First-principles data

HSE06 hybrid DFT gives tetragonal Ir3Nb2Mg (space group P4/mmm) (remark: doubtful: it includes the strain energy of another functional's geometry) an enthalpy of formation of -0.6 eV atom⁻¹.

DFT-LDA predicts that tetragonal Pd4Cr (space group I4/m) (remark: not the ground state) has a net magnetic moment μ of 0.5 μB per atom.

DFT (PBEsol) gives monoclinic Ga4Au2Sc3 (space group C2/m) a Debye characteristic temperature from elastic data of 323.4 K.

HSE06 hybrid DFT predicts that Ge substituting for As in SC16 GaAs (space group Pa-3) (1 in 16) (remark: doubtful: it includes the strain energy of another functional's geometry) has an energy of substitution of 1.2 eV.

HSE06 hybrid DFT predicts that the (110) surface of Rh2CoAl (space group Fm-3m) (8.3 Å film) (remark: doubtful) has a spin polarization ratio near the Fermi energy of -42.61 %.

HSE06 hybrid DFT predicts that a cadmium-for-silver substitution (Cd_Ag) in monoclinic Ag2Pt7La3 (space group C2/m) (1 out of 6) (remark: doubtful: the average over energy may be far from the value at the Fermi level itself, and can even change the other way) has an electronic density of states near the Fermi level (within about 0.4 eV) of 0.414 states/eV per atom.

r2SCAN meta-GGA gives neutral antisite tin on the arsenic sublattice (Sn_As) in tetragonal Sn3Sb2As (space group I4/mmm) (30 atoms per supercell) an electronic density of states near the Fermi level (within about 0.4 eV) of 0.425 states/eV per atom.

r2SCAN meta-GGA gives the (11-20) surface of MgIn6Sn2 (space group P-3m1) (5.2 Å film) a vacuum work function of 4.3 eV.

rVV10 gives MnTa2S6 (space group C2/m) a net magnetic moment μ of 0.1 μB per atom.

r²SCAN+SOC predicts that hexagonal Ir3Ru(10-11) surface (space group P6_3/mmc) (t_film = 9.6 Å) has a vacuum work function of 4.9 eV.

DFT-LDA predicts that rhombohedral AuBa2P(11-20) surface (space group R3m) (t_film = 6.8 Å) has an electron affinity (EA) of 2.6 eV.

DFT-LDA predicts that tetragonal AlAg4(110) surface (space group I4/m) (t_film = 9.0 Å) has a vacuum work function of 4.5 eV.